DFT results

With B3LYP-D4/C-PCM, we obtain for the aqueous cleavage of the Zn-O bond of Zn(OH)(H2O)2-OGa(OH)2(H2O) (a cluster model of an oxide of In, Ga, Zn or Sn, such as IGZO or ITO) by H2O2 (keeping its O-O bond) (3 additional explicit H₂O, etchant at 1 mol L⁻¹, path starting with binding of the new group at the metal center) (remark: this method missed its lab check; the metal has fewer neighbors than in many solids, so may react far more easily than its film; the metal may hold too few waters; ωB97M-V's barriers on metals are below measured ones; forms with a further bridge, which can be much lower, were left out) a Gibbs energy rise at 25 °C (between the two points that set ωB97M-V's barrier) of 13.7 kJ/mol.

With r2SCAN on r2SCAN+rVV10 geometries, we obtain for an isolated slab with 8 metal-atom layers built from bulk P21/c HfO₂ in the (1̄01) orientation (surface loading of 3 HCl for every 35 Å² of each face) (remark: not checked against measurements) a surface energy (mean of both faces, relative to the crystal and free HCl at 0 K) of -0.1 J/m2, an energy relative to the bulk monoclinic (P21/c) phase and free HCl at 0 K of -39.5 meV per cation and an energy change from the bare film (per HCl taken up, negative if favorable) of -1.271 eV.

With r2SCAN, we obtain for In on Si's site in zinc-blende GeSi (F-43m) a unpaired electrons (charge 0) of 1, a unpaired electrons (charge -1) of 0.0 and a local moment on the In atom (charge 0, in its PAW sphere) of 0.06 μB.

Calculations on an In atom (bonded to 5 O at 2.06 to 2.22 Å) in amorphous indium gallium zinc oxide with an atomic ratio of In:Ga:Zn = 5:1:3 (defect-free quenched configuration #4) with r2SCAN (remark: such values missed their lab check, which had only other elements; a learned potential made the glass; the sign means little, as η is near 1) yield a quadrupole coupling C_Q of ¹¹⁵In of 269 MHz and a field-gradient asymmetry η of 0.98.

With HSE06, we obtain for interstitial Ga in α-Al2O3 (R-3c) (in the lowest form on its migration path) (remark: a rival form or path lies close; not checked against measurements) a relaxation volume (charge +1, Fermi level at the valence band top) of 22.6 Å³ and a relaxation volume (charge +1, Fermi level at the conduction band bottom) of 30.8 Å³.

Calculations on the second transition state in the aqueous oxidation of the Si-Si bond of SiF-Si under the dimer of a nine-atom cage cut from Si(100) and capped with H (a cluster model of silicon) by peracetic acid (3 further explicit waters, etchant at 1 mol/L, multistep oxidation; at this point: Si-O forms, Si-Si breaks, O-O breaks and H transfer) with B3LYP-D4/C-PCM yield a Si-Si distance (bond to the leaving group) of 2.438 Å and a magnitude of the imaginary frequency of 126 cm-1.

With r2SCAN on r2SCAN+rVV10 geometries, we obtain for the reaction Al-O + H2O → Al-OH + H-O of one molecule with one Al-O bond in amorphous Al3O3N (mean over 3 typical bonds) (remark: the same calculation in r2SCAN+rVV10 missed its lab check on reaction energies; a learned potential made the glass; the search is unsure in glasses with a metal; many such bonds gave no path; at some sites the attacked bond doesn't fully break; at some sites it includes a lasting rearrangement of the glass) a reaction energy (from the free gas and the empty glass, negative if favourable) of 1.03 eV.

With HSE06 (relaxed in HSE06), we obtain for a-In-Ga-Zn-O (In:Ga:Zn = 3:2:1) containing an H_i defect (model 2 (174 atoms/cell)) (remark: a learned potential made the glass; not checked against measurements; the RPA puts such levels lower in energy) a transition level below conduction band (+1/-1, between each charge's most stable site, counting only the hydride at -1) of -0.86 eV and a transition level below conduction band (+1/-1, between each charge's most stable site) of -0.31 eV.

With HSE06-D3(BJ)//r2SCAN+rVV10, we obtain for the reaction Al(NMe2)3* → Al(NMe2)3(g) at the added Al atom (originally bonded to 5 F) on α-AlF₃ (011̄2) surface with one additional AlF₃ unit on it (1.92 nm^2 surface supercell) (remark: not checked against measurements) a desorption energy of the etch product of 3.85 eV.

With r2SCAN on r2SCAN+rVV10 geometries, we obtain for the reaction La-O + H2O → La-OH + H-O of one molecule with one La-O bond in non-crystalline LaAlO₃ (at one typical 2.5 Å bond of the attacked LaO8 unit, leaving-group O attached to 1 Al and 3 La, its other bonds at 92°, 98° and 104° to this one) (remark: barely checked against measurements; a learned potential made the glass; other bonds change too; probably about 0.2 eV too low, to judge by coupled cluster on molecules; the search is unsure in glasses with a metal; the attacked bond doesn't fully break; a higher saddle may lie on the way) a transition-state energy (relative to the free gas and the empty glass) of 0.57 eV.

With ωB97X-D3(BJ), we obtain for gaseous GePhCl3⁻ (doublet, anion of: trichloro(phenyl)germane) a largest Cl-Ge-Cl angle of 153 degrees.

Calculations on an oxygen–titanium divacancy in tetragonal STO (I4/mcm) (charge -2, on the O site with 2 Ti at 1.96 Å and 4 Sr at 2.67 to 2.85 Å, atom: O with 1 Ti at 1.78 Å and 4 Sr at 2.57 to 2.74 Å, 2.1 Å from the defect) with r2SCAN ΔSCF (remark: such values missed their lab check) yield a core-level O 1s binding-energy shift (relative to the same site in the perfect crystal) of -0.49 eV, a core-level O 1s binding-energy shift (relative to the mean over O's sites in the perfect crystal) of -0.48 eV, an initial-state part of the O 1s shift (relative to the same site in the perfect crystal) of -0.50 eV and a final-state (screening) part of the O 1s shift (relative to the same site in the perfect crystal) of 0.01 eV.

Calculations on Cs (single atom) / free-standing pristine 1L 1T-TiS₂ with r2SCAN+rVV10 (remark: not checked against measurements) yield a barrier to pass through the sheet from where it lands of 8.10 eV.

With transition-state theory on r2SCAN+rVV10, we obtain for the reaction SiMe3* → SiMe2* + Me* (further dissociation; following SiMe3(NMe2) → SiMe3* + NMe2*; the grafted Si is bonded to three Mo of the surface) on uncovered Mo(110) surface (periodic surface cell, 1.12 nm²) (remark: not checked against measurements) a log10 of the rate constant of crossing the barrier in s⁻¹ (100 °C) of 6.4, a log10 of the rate constant of crossing the barrier in s⁻¹ (200 °C) of 7.7, a log10 of the rate constant of crossing the barrier in s⁻¹ (300 °C) of 8.5 and a log10 of the rate constant of crossing the barrier in s⁻¹ (400 °C) of 9.2.

Calculations on the reaction SiHCl3 → SiHCl2* + Cl* (opening one of the surface's Si-Si bonds) on Si(100)-(2×1), with one Cl on each dimer atom (1.18 nm² cell) with rev-vdW-DF2//r2SCAN+rVV10 (remark: r2SCAN+rVV10 missed its lab check on barriers; a higher saddle may lie on the way; an unconfirmed saddle) yield an activation barrier (from the adsorbed state) of 3.06 eV and a transition-state energy (relative to the separated reactants) of 2.81 eV.

With ωB97M-V//PBE0-D3(BJ), we obtain for the gas-phase reaction MoO2(acac)2 → MoO2(CH3C(O)CHC(CH2)O) + Hacac (Hacac: acetylacetone (enol), acac: acetylacetonate) (remark: not checked against measurements) a reaction enthalpy at 298 K of 201.0 kJ/mol.

Calculations on the reaction HBr(g) → Br(surface) + 1/2 H2(g) on initially bare Ag(100), after adsorbing 9.0 Br per nm² (1.33 nm² cell) with RPBE//r2SCAN+rVV10 (remark: r2SCAN+rVV10 missed its lab check; a rebuilt layer, which a real surface needn't reach) yield a mean reaction energy (from zero up to this coverage) of -0.44 eV.

Calculations on a pair of neutral Si and I atoms in vacuum (lowest state found, positive when the dipole vector (− to +) points toward I) with scalar-relativistic r2SCAN yield a dipole moment (0.25 Å apart) of 4.40 D, a dipole moment (0.3 Å apart) of 4.14 D, a dipole moment (0.35 Å apart) of 3.11 D, a dipole moment (0.4 Å apart) of -2.85 D, a dipole moment (0.45 Å apart) of -1.87 D and a dipole moment (0.5 Å apart) of -1.09 D.

Calculations on the reaction Si-F + HF → Si-F + HF of one molecule with one Si-F bond in FSG (SiOF) with 7 at.% F (modeled as Si₃₆F₈O₆₈) (at one 1.59 Å Si–F bond selected for a low product energy, attacked Si coordinated by 1 F and 3 O, leaving F by 1 Si) with rev-vdW-DF2 on r2SCAN+rVV10 geometries (remark: not checked against measurements; the glass is a bond-switching model) yield an energy of the molecule beside the bond before it reacts (relative to the free gas and the empty glass) of -0.33 eV.

Calculations on the initial uptake of dicarbonyl(cyclopentadienyl)(ethyl)ruthenium after the inhibitor acetylacetone (enol) (100 Pa; a layer with a one-molecule gap in each cell wherever it stays) on bare Ru(0001) versus methylated amorphous SiO2 (a model of SiOCH), with 2.8 Si-CH3 and 1.4 OH per nm² (precursor at 10 Pa) with transition-state theory on r2SCAN+rVV10 (no better than guessing on published processes) (remark: this method missed its lab check on sticking probabilities; first steps on ideal surfaces, not a film's selectivity; one patch of a glass that a learned potential made; the slab may have a lower form; this approach missed its lab check on selectivity; uptake on Ru(0001) may be too high) yield a log10 of the uptake rate on Ru(0001) over that on SiOCH (150 °C) of 15.0, a log10 of the uptake rate on Ru(0001) over that on SiOCH (250 °C) of 12.3 and a log10 of the uptake rate on Ru(0001) over that on SiOCH (350 °C) of 10.4.

Calculations on a freestanding 1.31-nm-thick (100)-oriented thin film of CoSi (cobalt monosilicide) (P2₁3) (slab of 24 atomic layers ending in Co/Si on each side, both truncated 0.87 Å above the next Co/Si plane, 300 K, current flow along the in-plane <100> axis of higher conductance, resolved by atomic-sphere projection) with r2SCAN (remark: magnetic here, unlike the bulk, perhaps spuriously; functionals differ widely on its moments) yield a share of the ballistic conductance (layer 19 from the top, Si) of 0.4 %, a share of the ballistic conductance (layer 20 from the top, Co) of 7.6 %, a share of the ballistic conductance (layer 21 from the top, Co) of 11.0 %, a share of the ballistic conductance (layer 22 from the top, Si) of 1.3 %, a share of the ballistic conductance (layer 23 from the top, Si) of 1.2 % and a share of the ballistic conductance (layer 24 from the top, Co) of 6.7 %.

Calculations on F on O's site in amorphous In-Zn oxide (In:Zn = 1:1) (at an O site originally bonded to In at 2.08 Å, In at 2.12 Å, In at 2.15 Å, Fermi level at the conduction band minimum, against ½F2 and ½O2) with HISS (remark: a learned potential made the glass; not checked against measurements; one site in one model; may include the glass's own relaxation) yield a formation energy (charge +1) of -1.00 eV and a formation energy (charge -1) of -0.38 eV.

Calculations on Cu on In's site in bixbyite In2O3 (Ia-3) (on the In site with 6 O neighbours at a mean 2.18 Å, net spin 2 μB at charge 0 and 1 μB at charge -1, in a metastable form at charge -1) with HISS yield a mass-weighted displacement ΔQ between the charge states (0/-1) of 2.52 amu^½ Å and a largest displacement of an atom between the charge states (0/-1) of 0.30 Å.

Calculations on an O atom (bonded to C, and to Ti of the surface) of intact adsorbed CF3COOH on clean TiN(100) (areal coverage of 0.86 per square nanometer) with RPBE ΔSCF on r2SCAN+rVV10 geometries (remark: not checked against measurements; at best metastable, as a reacted form is lower) yield a core-level O 1s binding-energy shift (relative to O bonded to C in gaseous CF3COOH, after adding the adsorbate-free surface's work function) of -5.10 eV.